We ran HSE06+D3 on monoclinic Mn1 O5 Rh1 Se1 (#14) and found that its calculated band gap is 0.10 eV. When orthorhombic GaO (gallium(II) oxide) (#61) is calculated with r2SCAN, the formation energy is -1.77 eV/atom. When monoclinic Cu3 Li1 Mn1 O6 Te1 (#5) (start: HSE06) is calculated with G0W0 from HSE06, the band gap by G0W0 from HSE06 is 2.59 eV, the least direct gap within one spin by G0W0 from HSE06 is 2.59 eV, the splitting of the conduction edge between the spins by G0W0 from HSE06 is 0.00 eV and the splitting of the valence edge between the spins by G0W0 from HSE06 is 0.00 eV. We ran r2SCAN on monoclinic InVO$_4$ (indium orthovanadate) (#15) and found that its formation energy is -2.22 eV/atom. We ran the RPA on formation and cohesion (on r2SCAN's orbitals) on hexagonal Ge1 Ni2 Zr1 (#194) and found that its cohesive energy by the RPA is 5.20 eV per atom. When rhombohedral B12 S12 Se6 (#148) is calculated with r2SCAN+rVV10, the net magnetic moment is 0.00 μB/atom. When monoclinic Ba1 Pt1 Te3 Zn1 (#11) is calculated with r2SCAN, the volume is 29.2 Å³/atom. We ran r2SCAN on orthorhombic Al1 Be2 N4 P1 (#62) and found that its volume is 8.6 Å³/atom. When chalcopyrite-type BeSiP$_2$ (1 0 2) is calculated with r2SCAN, the surface energy is 1.27 J/m2. When tetragonal Ba1 Li2 Mn4 N4 (#139) is calculated with HSE06, the calculated least direct gap is 1.27 eV. We ran r2SCAN+rVV10 on Si2Bi2Se (P2/m) and found that its volume is 28.9 Å³/atom. When tetragonal Ge1 N4 Zr2 (#115) is calculated with r2SCAN, the volume is 12.5 Å³/atom. When monoclinic S5 Sc2 Zn2 (#15) is calculated with r2SCAN+rVV10, the formation energy is -1.56 eV/atom. When trigonal Mn2 P2 Sr1 (#164) is calculated with r2SCAN+rVV10, the lead of parallel spins over the best other order is -384 meV per magnetic atom. When orthorhombic Rh2 V1 (#71) is calculated with r2SCAN, the formation energy is -0.32 eV/atom. We ran r2SCAN on AgInS2 (R3m) and found that its density is 5.43 g/cm³, its energy above competing phases is 59 meV/atom and its cohesive energy is 3.31 eV/atom. As measured, AgInS2 (chalcopyrite, I-42d) has a density of 5 g/cm³ (low-temperature form).